{"compound": "WMoO4", "space_group": "P-6m2", "system": "-0.5% uniaxial strain along [1-100]", "method": "PBE+D3(BJ)", "E_strain [meV per atom]": 0.423, "longitudinal stress in uniaxial tension (+) or compression (−) [GPa]": -2.249}
{"compound": "antiperovskite Na3OCl", "system": "+2% biaxial (001) strain at constant perpendicular cell length", "method": "DFT-LDA", "E_strain [meV per atom]": 4.013, "mean biaxial stress (tension positive) [GPa]": 1.912}
{"compound": "boron nitride", "space_group": "Fmm2", "system": "(010) plane strained biaxially by +1.2%", "method": "rev-vdW-DF2", "E_strain [meV per atom]": 8.193, "mean biaxial stress (tension positive) [GPa]": 12.20}
{"compound": "TaMoCo4Ni2", "space_group": "Amm2", "system": "(010) plane strained biaxially by +0.8%", "method": "EAM (force field)", "E_strain [meV per atom]": 0.900, "mean biaxial stress (tension positive) [GPa]": 1.499}